First-principles data

Crystal; Symmetry; System; Functional; Remark; Result
Co grown pseudomorphically on Pt(110); -; -; PBEsol; the same calculation in r2SCAN+rVV10 missed its lab check on wetting; "differential formation energy per atom of monolayer 1, unstrained bulk metal reference (wetting if negative) -0.02 eV; Δγ for the first monolayer, bulk-metal reference -0.03 J/m^2; adsorption energy per atom of the first monolayer, free-atom reference (positive = exothermic) 5.84 eV; ΔE_bury per atom (first ML beneath one substrate layer) 0.11 eV"
freestanding (01-12)-oriented α-Al2O3 (corundum structure, R-3c) film 8 cation layers thick; -; reference cell for hkl: 4.8 × 4.8 × 13.0 Å, adsorbate loading per face: 2 H2O per 24 Å²; one-shot HSE06 on r2SCAN+rVV10 orbitals and geometries; "not checked against measurements; sensitive to the arrangement of H"; change in ionization potential relative to the bare film (from the bulk VBM, averaged over both surfaces) -0.51 eV
NbHCp2 adsorbed on Si-terminated NbSi2(10-12); -; -; r2SCAN+rVV10//rev-vdW-DF2; the same calculation in rev-vdW-DF2 missed its lab check; E_f [reference phases: Nb(s), CH4(g), H2(g)] 10.25 eV
bare tungsten(110); -; "tetrakis(dimethylamido)hafnium adsorbed on a full inhibitor layer of hexanethiol (bound by HexSH → C6H13S* + ½ H2; 6.1 per nm²), less one molecule per cell,, 1.48 nm² surface unit cell"; rev-vdW-DF2//r2SCAN+rVV10; "not checked against measurements; the reference layer relaxed to a lower form"; molecular adsorption energy (negative if bound) -0.68 eV
oxygen at the coincidence-lattice interface between Ru(0001) and the N-terminated (0001) face of WC-type TaN; -; 1.01 nm² of interface per solute atom, surface cell ratio 16:13, relative rotation 13.9°, residual TaN strain 2.2% / 2.2%; r2SCAN; "not checked against measurements; an idealized interface, with no sites tried inside the TaN"; segregation energy at the most stable site, relative to an interstitial site in bulk Ru (negative = favorable segregation) -2.10 eV
gas-phase reaction HF + Si(OH)(OSiH3)3 → H2O + SiF(OSiH3)3; -; "second reactant: a molecular model of a lone silanol; surface modeled: silica"; transition-state theory with Eckart tunneling on PW6B95-D3(BJ)//ωB97X-D3(BJ); not checked against measurements; "log10 of the high-pressure-limit rate constant (cm³ molecule⁻¹ s⁻¹) at 100 °C -24.0; log10 of the high-pressure-limit rate constant (cm³ molecule⁻¹ s⁻¹) at 200 °C -22.0; log10 of the high-pressure-limit rate constant (cm³ molecule⁻¹ s⁻¹) at 300 °C -20.7; log10 of the high-pressure-limit rate constant (cm³ molecule⁻¹ s⁻¹) at 400 °C -19.7"
diamond cubic Si; Fd-3m, No. 227; interstitial Cd atom (Cd_{i}), μ_tot(q = +1) = 1 μB, μ_tot(q = 0) = 0 μB, q = 0 in a metastable atomic configuration; HISS; "one charge is never the lowest (negative U); such values missed their lab check"; "FWHM at 0 K of the luminescence from electron capture by a centre of charge +1 0.04 eV; free-to-bound emission linewidth at 0 K (hole capture in charge state 0) 0.04 eV"
shorted FeCAP made of (001)-oriented Pca21 Hf0.5Zr0.5O2 and Mo(110) electrodes; -; 8 cation planes thick, ordered alloy, bcc Mo strained to fit the film, abrupt single-domain model, polarization counted from cubic fluorite, polarized from bottom to top, with one O vacancy between cation planes 5 and 6 from the bottom, on a site that is fourfold in the bulk, one per 79 Å², neutral cell; LDA on r2SCAN+rVV10 geometries; not checked against measurements; energy of vacancy formation (uncorrected, O2 reservoir at 0 K) 6.44 eV
CH3CH2CH* dissociation to CH3CH2C* and H* on the Mo/N termination of β-Mo2N(001); -; -; RPBE//rev-vdW-DF2; not checked against measurements; ΔE_r (each adsorbed species calculated separately) -0.52 eV
O2_i molecule in a-In-Ga-Zn-O at an In:Ga:Zn atomic ratio of 1:2:1; -; site bordering a void, geometry at charge 0: spin-triplet O2, one O without metal bonds, the other with d(O–Zn) = 2.46 Å; HISS; "a learned potential made the glass; not checked against measurements, and a related check on crystals missed; one site in one model"; "transition level ε(0/2−) measured down from the CBM 1.03 eV; transition level ε(0/−) measured down from the CBM 1.00 eV; transition level ε(−/2−) measured down from the CBM 1.06 eV"
gas-phase silylation Ru(EtCp)(dmpd) + SiH4 → Ru(EtCp)(SiH3) + Hdmpd; -; Hdmpd: 2,4-dimethyl-1,3-pentadiene, dmpd: 2,4-dimethylpentadienyl; ωB97X-D3(BJ); -; "first reactant's reacting Ru–C bond length 2.13 Å; Ru–C Mayer bond order in the first reactant (reacting bond) 2.96; Hirshfeld partial charge on the Ru atom of the first reactant 0.34 e; r(H-Si) for the reacting bond of reactant 2 1.48 Å; H-Si Mayer BO (reacting bond, reactant 2) 0.96"
H-Ge(110) surface with each top Ge atom singly terminated; -; etch step (*Ge)(*GeH)2GeF + HF(g) + H2O(g) → (*Ge)(*GeH)GeF2 + *GeH2 + H2O(g) (HF breaking the Ge-Ge chain bond, with H2O as the proton's relay), 1.36 nm² supercell; r2SCAN+rVV10; its k-points omit Γ, so the gap may be too wide; "computed initial thin-slab band gap including surface states 2.13 eV; computed thin-slab band gap including surface states at the transition state 1.82 eV; computed thin-slab E_gap incl. surface states after reaction and desorption of any volatile product 2.05 eV"